Calculated properties

crystal & functional & remark & result \\
\hline
a single Cr adatom on bare monoclinic ZrO2(-111) & transition-state theory on r²SCAN+rVV10 & this method missed its lab check on barriers; assumes that the spin changes freely along the path & hopping rate per path in the easiest direction at 25 °C 140 s⁻¹; hopping rate per path in the easiest direction at 100 °C 28000 s⁻¹; hopping rate per path in the easiest direction at 250 °C 1.2e+07 s⁻¹; hopping rate per path in the easiest direction at 400 °C 3.5e+08 s⁻¹ \\
isolated Ge adatom on the clean, W-terminated WC(0001) surface & transition-state theory on r²SCAN+rVV10 & this method missed its lab check on barriers & hopping rate per path in the easiest direction at 25 °C 1.6e+07 s⁻¹; hopping rate per path in the easiest direction at 100 °C 1.7e+08 s⁻¹; hopping rate per path in the easiest direction at 250 °C 2.7e+09 s⁻¹; hopping rate per path in the easiest direction at 400 °C 1.2e+10 s⁻¹ \\
single Ga atom adsorbed on monolayer 1T-HfS2 & transition-state theory on PBEsol with r²SCAN+rVV10's prefactor & the same calculation in r2SCAN+rVV10 missed its lab check on barriers; only a scale, as the barrier is under 3 kT & hopping rate per path in the easiest direction at 400 °C 8.7e+10 s⁻¹ \\
a single Mg adatom on bare TiN(100) & transition-state theory on RPBE with r²SCAN+rVV10's prefactor & the same calculation in r2SCAN+rVV10 missed its lab check on barriers; the program warned about an electronic state & hopping rate per path in the easiest direction at 25 °C 3.2e+10 s⁻¹; hopping rate per path in the easiest direction at 100 °C 9.6e+10 s⁻¹; hopping rate per path in the easiest direction at 250 °C 3.4e+11 s⁻¹ \\
Sb adatom on Ir(100) & transition-state theory on RPBE with r²SCAN+rVV10's prefactor & the same calculation in r2SCAN+rVV10 missed its lab check on barriers & hopping rate per path in the easiest direction at 25 °C 4.8e-05 s⁻¹; hopping rate per path in the easiest direction at 100 °C 0.11 s⁻¹; hopping rate per path in the easiest direction at 250 °C 740 s⁻¹; hopping rate per path in the easiest direction at 400 °C 99000 s⁻¹ \\
single W atom adsorbed on the Ta(110) surface at a biaxial tensile strain of 3% & transition-state theory on PBEsol with r²SCAN+rVV10's prefactor & not checked against measurements & hopping rate per path in the easiest direction at 25 °C 0.00039 s⁻¹; hopping rate per path in the easiest direction at 100 °C 0.60 s⁻¹; hopping rate per path in the easiest direction at 250 °C 2500 s⁻¹; hopping rate per path in the easiest direction at 400 °C 260000 s⁻¹ \\
one Zn adatom on unpassivated Ge(100) with buckled Ge–Ge dimers in a p(2×2) arrangement & transition-state theory on PBEsol with r²SCAN+rVV10's prefactor & the same calculation in r2SCAN+rVV10 missed its lab check on barriers & hopping rate per path in the easiest direction at 25 °C 2.6e+06 s⁻¹; hopping rate per path in the easiest direction at 100 °C 4.5e+07 s⁻¹; hopping rate per path in the easiest direction at 250 °C 1.2e+09 s⁻¹; hopping rate per path in the easiest direction at 400 °C 6.9e+09 s⁻¹ \\
V adatom on Al(111) & transition-state theory on PBEsol with r²SCAN+rVV10's prefactor & the same calculation in r2SCAN+rVV10 missed its lab check on barriers & hopping rate per path in the easiest direction at 25 °C 3.5e+10 s⁻¹; hopping rate per path in the easiest direction at 100 °C 8.2e+10 s⁻¹ \\
Pb adatom on Mo(110) & transition-state theory on r²SCAN+rVV10 & this method missed its lab check on barriers & hopping rate per path in the easiest direction at 25 °C 6.7e+06 s⁻¹; hopping rate per path in the easiest direction at 100 °C 7.7e+07 s⁻¹; hopping rate per path in the easiest direction at 250 °C 1.2e+09 s⁻¹; hopping rate per path in the easiest direction at 400 °C 5.8e+09 s⁻¹ \\
Cu_1 on monolayer WS2 & transition-state theory on r²SCAN+rVV10 & this method missed its lab check on barriers & hopping rate per path in the easiest direction at 25 °C 2.5e+08 s⁻¹; hopping rate per path in the easiest direction at 100 °C 1.8e+09 s⁻¹; hopping rate per path in the easiest direction at 250 °C 1.7e+10 s⁻¹; hopping rate per path in the easiest direction at 400 °C 5.9e+10 s⁻¹ \\
Mn adatom on Cu(110) & transition-state theory on r²SCAN+rVV10 & this method missed its lab check on barriers & hopping rate per path in the easiest direction at 25 °C 8.3e+09 s⁻¹; hopping rate per path in the easiest direction at 100 °C 2.5e+10 s⁻¹; hopping rate per path in the easiest direction at 250 °C 8.7e+10 s⁻¹ \\
Cu adatom on Fe(100) & transition-state theory on RPBE & the same calculation in r2SCAN+rVV10 missed its lab check on barriers & hopping rate per path in the easiest direction at 25 °C 17000 s⁻¹; hopping rate per path in the easiest direction at 100 °C 770000 s⁻¹; hopping rate per path in the easiest direction at 250 °C 5.8e+07 s⁻¹; hopping rate per path in the easiest direction at 400 °C 6.4e+08 s⁻¹ \\
a single Mn adatom on Au(111) under 3% of biaxial tension & transition-state theory on PBEsol with r²SCAN+rVV10's prefactor & not checked against measurements; only a scale, as the barrier is under 3 kT & hopping rate per path in the easiest direction at 100 °C 2.6e+11 s⁻¹; hopping rate per path in the easiest direction at 250 °C 5.2e+11 s⁻¹; hopping rate per path in the easiest direction at 400 °C 7.7e+11 s⁻¹ \\
a single Mo adatom on monolayer 1T-HfSe2 & transition-state theory on rev-vdW-DF2 with r²SCAN+rVV10's prefactor & the same calculation in r2SCAN+rVV10 missed its lab check on barriers & hopping rate per path in the easiest direction at 25 °C 0.00013 s⁻¹; hopping rate per path in the easiest direction at 100 °C 0.29 s⁻¹; hopping rate per path in the easiest direction at 250 °C 1900 s⁻¹; hopping rate per path in the easiest direction at 400 °C 250000 s⁻¹ \\
single Ga_ad on Si(111) with all top-layer Si atoms singly F-terminated & transition-state theory on r²SCAN+rVV10 & this method missed its lab check on barriers; may depend on the cell and k-mesh; an idealized termination & hopping rate per path in the easiest direction at 25 °C 2.3e+10 s⁻¹; hopping rate per path in the easiest direction at 100 °C 5.3e+10 s⁻¹ \\
a single Al adatom on bare TiC(100) & transition-state theory on r²SCAN+rVV10 & this method missed its lab check on barriers & hopping rate per path in the easiest direction at 25 °C 3000 s⁻¹; hopping rate per path in the easiest direction at 100 °C 180000 s⁻¹; hopping rate per path in the easiest direction at 250 °C 1.9e+07 s⁻¹; hopping rate per path in the easiest direction at 400 °C 2.6e+08 s⁻¹ \\
single Ta atom adsorbed on the Rh(111) surface at a biaxial tensile strain of 3% & transition-state theory on r²SCAN+rVV10 with PBEsol's prefactor & not checked against measurements; the slab's magnetism may be an artefact & hopping rate per path in the easiest direction at 25 °C 210000 s⁻¹; hopping rate per path in the easiest direction at 100 °C 5.4e+06 s⁻¹; hopping rate per path in the easiest direction at 250 °C 2.2e+08 s⁻¹; hopping rate per path in the easiest direction at 400 °C 1.7e+09 s⁻¹ \\
Pb adatom on Pt(111) & transition-state theory on RPBE with r²SCAN+rVV10's prefactor & the same calculation in r2SCAN+rVV10 missed its lab check on barriers & hopping rate per path in the easiest direction at 25 °C 1.1e+10 s⁻¹; hopping rate per path in the easiest direction at 100 °C 2.9e+10 s⁻¹ \\
Re adatom on Ni(111) & transition-state theory on RPBE & the same calculation in r2SCAN+rVV10 missed its lab check on barriers; functionals disagree on its spin & hopping rate per path in the easiest direction at 25 °C 9e+10 s⁻¹ \\
one Mg adatom on 4H-polytype SiC(0001) with every top Si capped by one H & transition-state theory on HSE06//r²SCAN+rVV10 & the same calculation in r2SCAN+rVV10 missed its lab check on barriers; a barrier under about 0.01 eV isn't resolved; the prefactor is assumed, and may be tenfold off; only a scale, as the barrier is under 3 kT & hopping rate per path in the easiest direction at 25 °C 5.3e+12 s⁻¹; hopping rate per path in the easiest direction at 100 °C 6.9e+12 s⁻¹; hopping rate per path in the easiest direction at 250 °C 1e+13 s⁻¹; hopping rate per path in the easiest direction at 400 °C 1.3e+13 s⁻¹ \\
single In atom adsorbed on monolayer 1T-SnS2 & transition-state theory on HSE06//r²SCAN+rVV10 with r²SCAN+rVV10's prefactor & the same calculation in r2SCAN+rVV10 missed its lab check on barriers; the program warned about an electronic state; may depend on the cell and k-mesh; only a scale, as the barrier is under 3 kT & hopping rate per path in the easiest direction at 250 °C 1.2e+11 s⁻¹; hopping rate per path in the easiest direction at 400 °C 2e+11 s⁻¹ \\
isolated Cu adatom on Ag(111) under 1.5% biaxial compressive strain & transition-state theory on RPBE with r²SCAN+rVV10's prefactor & not checked against measurements; only a scale, as the barrier is under 3 kT & hopping rate per path in the easiest direction at 25 °C 1.4e+11 s⁻¹; hopping rate per path in the easiest direction at 100 °C 2.4e+11 s⁻¹; hopping rate per path in the easiest direction at 250 °C 4.4e+11 s⁻¹; hopping rate per path in the easiest direction at 400 °C 6.2e+11 s⁻¹ \\
a single V adatom on V(110) & transition-state theory on PBEsol & the same calculation in r2SCAN+rVV10 missed its lab check on barriers; functionals disagree on its spin; only a scale, as the barrier is under 3 kT & hopping rate per path in the easiest direction at 250 °C 1.6e+11 s⁻¹; hopping rate per path in the easiest direction at 400 °C 3e+11 s⁻¹ \\
single Co atom adsorbed on a pseudomorphic Cu bilayer on Ru(0001) & transition-state theory on PBEsol with r²SCAN+rVV10's prefactor & not checked against measurements; the added element's arrangement is assumed; only a scale, as the barrier is under 3 kT & hopping rate per path in the easiest direction at 250 °C 2.3e+11 s⁻¹; hopping rate per path in the easiest direction at 400 °C 4.5e+11 s⁻¹ \\
F_1 on monolayer MoTe2 & transition-state theory on HSE06//r²SCAN+rVV10 with r²SCAN+rVV10's prefactor & the same calculation in r2SCAN+rVV10 missed its lab check on barriers & hopping rate per path in the easiest direction at 25 °C 2.4e+07 s⁻¹; hopping rate per path in the easiest direction at 100 °C 3.1e+08 s⁻¹; hopping rate per path in the easiest direction at 250 °C 5.7e+09 s⁻¹; hopping rate per path in the easiest direction at 400 °C 2.8e+10 s⁻¹ \\
a single Bi adatom on Os(0001) & transition-state theory on PBEsol with r²SCAN+rVV10's prefactor & the same calculation in r2SCAN+rVV10 missed its lab check on barriers; only a scale, as the barrier is under 3 kT & hopping rate per path in the easiest direction at 400 °C 9.8e+10 s⁻¹ \\
single Ge atom adsorbed on monolayer 1T-PtSe2 & transition-state theory on PBEsol with r²SCAN+rVV10's prefactor & the same calculation in r2SCAN+rVV10 missed its lab check on barriers & hopping rate per path in the easiest direction at 25 °C 1.5 s⁻¹; hopping rate per path in the easiest direction at 100 °C 500 s⁻¹; hopping rate per path in the easiest direction at 250 °C 380000 s⁻¹; hopping rate per path in the easiest direction at 400 °C 1.5e+07 s⁻¹ \\
Hf_1 on monolayer MoSe2 & transition-state theory on rev-vdW-DF2 & the same calculation in r2SCAN+rVV10 missed its lab check on barriers; the adatom is metastable, as it's lower once it enters or rearranges the surface; assumes that the spin changes freely along the path; functionals disagree on its spin; the prefactor is assumed, and may be tenfold off & hopping rate per path in the easiest direction at 25 °C 8300 s⁻¹; hopping rate per path in the easiest direction at 100 °C 630000 s⁻¹; hopping rate per path in the easiest direction at 250 °C 9.5e+07 s⁻¹; hopping rate per path in the easiest direction at 400 °C 1.6e+09 s⁻¹ \\
Zn monomer on bare GaAs(110) & transition-state theory on rev-vdW-DF2 with r²SCAN+rVV10's prefactor & the same calculation in r2SCAN+rVV10 missed its lab check on barriers & hopping rate per path in the easiest direction at 25 °C 36000 s⁻¹; hopping rate per path in the easiest direction at 100 °C 1.5e+06 s⁻¹; hopping rate per path in the easiest direction at 250 °C 1e+08 s⁻¹; hopping rate per path in the easiest direction at 400 °C 1e+09 s⁻¹ \\
single Nb atom adsorbed on monolayer 1T-ZrS2 & transition-state theory on PBEsol with r²SCAN+rVV10's prefactor & the same calculation in r2SCAN+rVV10 missed its lab check on barriers & hopping rate per path in the easiest direction at 25 °C 6.4e-11 s⁻¹; hopping rate per path in the easiest direction at 100 °C 2.7e-06 s⁻¹; hopping rate per path in the easiest direction at 250 °C 0.49 s⁻¹; hopping rate per path in the easiest direction at 400 °C 410 s⁻¹ \\
a single Cu adatom on monolayer h-BN under 1.5% of biaxial tension & transition-state theory on rev-vdW-DF2 with r²SCAN+rVV10's prefactor & the same calculation in r2SCAN+rVV10 missed its lab check on barriers; only a scale, as the barrier is under 3 kT & hopping rate per path in the easiest direction at 100 °C 1e+11 s⁻¹; hopping rate per path in the easiest direction at 250 °C 2.3e+11 s⁻¹; hopping rate per path in the easiest direction at 400 °C 3.7e+11 s⁻¹ \\
a single Au adatom on bare InP(110) & transition-state theory on rev-vdW-DF2 with r²SCAN+rVV10's prefactor & the same calculation in r2SCAN+rVV10 missed its lab check on barriers & hopping rate per path in the easiest direction at 25 °C 1.3e+10 s⁻¹; hopping rate per path in the easiest direction at 100 °C 3.3e+10 s⁻¹ \\